{"formula": "hydroxylated monoclinic HfO2(-111), with 2.3 terminal OH and 2.3 bridging OH per nm²", "case": "loss peak (mostly the O-H stretch of hydrogen-bonded OH bonded to two Hf) in the infrared difference spectrum (after less before, reacting groups only, field normal to the surface, 20 cm-1 line width) of the step O-H* + Si2Cl6 → O-Si(SiCl3)Cl2* + HCl (SiCl3 = trichlorosilyl), 1.3 nm² cell", "xc": "r2SCAN+rVV10", "remark": "not checked against measurements; the product may have lower forms", "IR intensity loss per cell (equivalent single line of the same peak height) [km/mol]": 75}
{"formula": "amorphous SiO2 surface with 4.1 OH groups per nm²", "case": "loss peak (mostly the O-H stretch of hydrogen-bonded OH bonded to Hf) in the infrared difference spectrum (after less before, reacting groups only, field normal to the surface, 20 cm-1 line width) of the step O-H* + O-Hf(OH)3* → (O)2Hf(OH)2* + H2O (earlier: HfCl4 binds at O-H and loses Cl as HCl, then H2O replaces the grafted group's Cl with OH, releasing HCl (three times)), cell area 1.5 nm²", "xc": "r2SCAN+rVV10", "remark": "not checked against measurements; one small patch, and a learned potential made the glass; the product may have lower forms", "IR intensity loss per cell (equivalent single line of the same peak height) [km/mol]": 64}
{"formula": "Ge(001)-(2×1) with its outermost layer of Si, otherwise H-terminated", "case": "loss peak (mostly the Si-H stretch of SiH2 bonded to two Ge; the higher in wavenumber of 2 such) in the infrared difference spectrum (after less before, reacting groups only, field normal to the surface, 20 cm-1 line width) of the step Cl* + H* → HCl(g) (with both atoms from the first of two neighbouring top atoms that aren't dimerised (SiH-Cl and SiH-H); each site atom also has an outer H), cell area 2.6 nm²", "xc": "r2SCAN+rVV10", "remark": "not checked against measurements; the product may have lower forms", "IR intensity loss per cell (equivalent single line of the same peak height) [km/mol]": 6.1}
{"formula": "α-Al2O3(0001) (hydroxylated, bridging OH: 15.3 nm⁻²)", "case": "loss peak (mostly the O-H stretch of OH bonded to two Al; the higher in wavenumber of 2 such) in the infrared difference spectrum (after less before, reacting groups only, field normal to the surface, 20 cm-1 line width) of the step O-H* + HfBr4 → O-HfBr3* + HBr, cell area 1.4 nm²", "xc": "r2SCAN+rVV10", "remark": "not checked against measurements; the product may have lower forms", "IR intensity loss per cell (equivalent single line of the same peak height) [km/mol]": 25}
{"formula": "amorphous InGaZnO4 with 6.9 OH per nm²", "case": "loss peak (mostly the symmetric C-H stretch of CH3 bonded to Ga) in the infrared difference spectrum (after less before, reacting groups only, field normal to the surface, 20 cm-1 line width) of the step O-GaMe2* + H2O → O-GaMe(OH)* + CH4 (earlier: GaMe3 binds at O-H and loses Me as CH4), 1.2 nm² cell", "xc": "r2SCAN+rVV10", "remark": "not checked against measurements; one small patch, and a learned potential made the glass; the product may have lower forms", "IR intensity loss per cell (equivalent single line of the same peak height) [km/mol]": 3.3}
{"formula": "β-Si3N4(0001) with 6.0 NH2 and 6.0 NH per nm²", "case": "loss peak (mostly the scissor of NH2 bonded to Si) in the infrared difference spectrum (after less before, reacting groups only, field normal to the surface, 20 cm-1 line width) of the step N-H* + HfBr4 → N-HfBr3* + HBr, 1.5 nm² cell", "xc": "r2SCAN+rVV10", "remark": "not checked against measurements; the product may have lower forms", "IR intensity loss per cell (equivalent single line of the same peak height) [km/mol]": 170}